DFT results

hybrid DFT (HSE06) gives TlBe2F5 (C2/c) a calculated band gap Eg of 5.95 eV.
DFT (r2SCAN) gives LaRhSn (Pnma, No. 62) a ΔEf of -0.93 eV per atom.